crystal  space group  system  theory  remark  result
RuAl  Pm-3m  Mn migration by the vacancy mechanism, on Al's site, paired with a vacancy of Al  RPBE on r²SCAN geometries  not checked against measurements; activation energies built on it missed their lab check  E_m (3D) 3.72 eV; E_saddle,max (solute hops) − E_min (solute–vacancy pair) 3.72 eV
surface step NH2* + O* → NH* + OH* on the (211) face of rhodium  -  -  rev-vdW-DF2  -  transition-state N–H bond length for the bond being broken 1.39 Å; H-O bond length in the transition state (forming bond) 1.13 Å; modulus of the imaginary harmonic frequency of the transition structure on a rigid slab 787 cm⁻¹; Q_ads^TS (Bader, net) -0.93 e; zero-point energy correction to the forward activation energy -0.15 eV
the reaction BH2OH* → BH2* + OH* on Mo(321)  -  -  optB88-vdW//rev-vdW-DF2  the same calculation in rev-vdW-DF2 missed its lab check  forward activation barrier from the adsorbed reactant 0.30 eV; transition-state energy referenced to the vapour-phase reactant -1.66 eV
GaN  P6_3mc  ordered In-for-Ga substitution (1 per 2 Ga sites), WZ, GaInN2 cell, P3m1, net charge 0, full In (0001) planes, pure shear on the (10-10)[-12-10] slip system, other σ_ij relaxed  DFT-r2SCAN  -  elastic strain energy per atom at a shear strain of 1.4% 0.6 meV/atom; elastic strain energy per atom at a shear strain of 3.5% 3.8 meV/atom; elastic strain energy per atom at a shear strain of 7% 15.2 meV/atom; elastic strain energy per atom at a shear strain of 10.5% 33.6 meV/atom; elastic strain energy per atom at a shear strain of 14% 58.1 meV/atom; elastic strain energy per atom at a shear strain of 17.5% 87.9 meV/atom
cyclo[CCHCH(O)CHCH]_ad + O_ad → cyclo[CCCH(O)CHCH]_ad + OH_ad on the (10-11) surface of Ru  -  -  harmonic transition-state theory on optB88-vdW//rev-vdW-DF2  the same calculation in rev-vdW-DF2 missed its lab check on barriers; the barrier may be too low, as DFT didn't follow the whole path  base-10 logarithm of the per-site forward rate constant in s⁻¹ at 200 °C and unit coverages -4.4; base-10 logarithm of the per-site forward rate constant in s⁻¹ at 300 °C and unit coverages -1.4; base-10 logarithm of the per-site forward rate constant in s⁻¹ at 400 °C and unit coverages 0.8; log10 of the reverse reaction rate per site in s⁻¹ at unit coverages and 300 °C 6.0
cubic In2O3  -  Cu(In) defect, charge -1, spin 1/2, on the In site with 6 O at a mean 2.19 Å, about C2 symmetry, nucleus: In with 6 O at 2.11 to 2.22 Å, 3.4 Å from the atom with the most spin, mean of 2 alike  DFT-HSE06  the isotropic part lacks core polarization  smallest-magnitude principal value of the ¹¹⁵In hyperfine tensor -9.68 MHz; principal ¹¹⁵In hyperfine coupling constant of intermediate magnitude -10.6 MHz; A(¹¹⁵In) principal value (largest in magnitude) -10.7 MHz
gas-phase reaction Ir(hfac)(chd) → Ir(chd) + hfac  -  chd: 1,3-cyclohexadiene, hfac: hexafluoroacetylacetonato  ωB97M-V//PBE0-D3(BJ)  not checked against measurements  bond dissociation energy at 298 K (as an enthalpy) 532.5 kJ mol⁻¹; ΔG (298 K, 1 bar) 464 kJ mol⁻¹; ΔG (500 K, 1 bar) 415 kJ mol⁻¹; ΔG (700 K, 1 bar) 367 kJ mol⁻¹
rhombohedral BaTiO3  R3m  Al(i) defect  DD-RSH-CAM  a lower state may be missing; this method missed its lab check on levels  emission bandwidth at 300 K for hole capture by a center of charge +2 0.81 eV
the gas-phase reaction C6H5NH2 + Si(O)(OSiH3)2 → Si(OH)(OSiH3)2(NHC6H5)  -  second reactant: a molecular model of a silanone, which is an Si=O; surface modeled: silica  transition-state theory with Eckart tunneling on ωB97M-V//ωB97X-D3(BJ)  not checked against measurements; in ωB97M-V at 300 °C it's limited by collisions, so only an upper bound; overstated, as the saddle lies below the reactants  log10 of the reaction efficiency k/k_coll at 100 °C in the high-pressure limit 0.0; log10 of the reaction efficiency k/k_coll at 200 °C in the high-pressure limit 0.0; log10 of the reaction efficiency k/k_coll at 300 °C in the high-pressure limit 0.0; log10 of the reaction efficiency k/k_coll at 400 °C in the high-pressure limit -0.4
the reaction cyclo[CH(SiH3)CHCHCHCH]* → cyclo[CH(SiH2)CHCHCHCH]* + H* on Si-terminated CoSi2(111)  -  -  optB88-vdW//rev-vdW-DF2  not checked against measurements  ΔE_rxn (species adsorbed separately) -0.52 eV
gaseous ScHCl2  -  name: dichlorohydridoscandium  ωB97M-V//ωB97X-D3(BJ)  -  H 1s character of the orbital vacated on vertical ionization 65 %; Sc 3d character of the orbital vacated on vertical ionization 13 %; Sc 4s character of the orbital vacated on vertical ionization 9 %; Cl 3p character of the orbital vacated on vertical ionization 7 %; fraction of the vertically ionized orbital outside the occupied free-atom shells 6 %; r.m.s. radius of the orbital that loses an electron on vertical ionisation 1.3 Å
rhombohedral LaAlO3  -  N(O)–Mg(Al) pair, C1 geometry, q = +3  PBEsol at r²SCAN's lattice  the defect has a further local mode, which wasn't calculated  mean separation of the defect's nitrogen atom from 2 neighbouring oxygen atoms 1.358 Å
AlN  -  Pt(Al) defect, charge state -3, off-center Pt, phonon-carrier scattering neglected, directionally averaged  PBEsol (partly with r²SCAN force constants) + T-matrix and Boltzmann transport  the same calculation in r2SCAN missed its lab check on dopants that give free carriers; the defect's scattering is probably a little low  critical defect density n_c for a 10% loss of lattice thermal conductivity (LTC) at 300 K 1e+18 cm^-3; critical defect density n_c for a 50% loss of lattice thermal conductivity (LTC) at 300 K 2e+19 cm^-3
one F atom replacing one O atom in amorphous In-Ga-Zn oxide (In:Ga:Zn atomic ratio 1:3:2)  -  O site, d(Ga–O) = 1.87, 1.87, 1.88 Å in the defect-free cell  DFT-r2SCAN  a learned potential made the glass; not checked against measurements; one site in one model  O vacancy filling energy relative to ½F2 (q = 0 empty, q = +1 filled, E_F at the CBM, negative if exothermic) -4.35 eV; O vacancy filling energy relative to ½F2 (q = +2 empty, q = +1 filled, E_F at the CBM, negative if exothermic) -5.13 eV
V_O with NH added, near the amorphous HfO2/amorphous InGa3Zn2O8 interface  -  at a depth of 0.2 Å in amorphous HfO2 from interface 1  TASK  one site in one model; the glass itself may hold the carrier; the passivant doesn't stay bonded at the defect; includes a wider rearrangement of the stack; the same calculation in HSE06 missed its lab check  +4/+3 trap level above the valence band edge of amorphous InGa3Zn2O8 2.47 eV; +3/0 trap level above the valence band edge of amorphous InGa3Zn2O8 1.72 eV
the reaction Ni(EtCp)* + H* → Ni* + EtCpH* on Al/Ni-terminated NiAl(110)  -  EtCpH: 1-ethylcyclopentadiene  harmonic transition-state theory on r²SCAN+rVV10//rev-vdW-DF2  the same calculation in rev-vdW-DF2 missed its lab check on barriers; only an estimate, as no saddle converged  base-10 logarithm of the per-site forward rate constant in s⁻¹ at 200 °C and unit coverages -13.4; base-10 logarithm of the per-site forward rate constant in s⁻¹ at 300 °C and unit coverages -8.9; base-10 logarithm of the per-site forward rate constant in s⁻¹ at 400 °C and unit coverages -5.7; log10 of the reverse reaction rate per site in s⁻¹ at unit coverages and 300 °C 9.2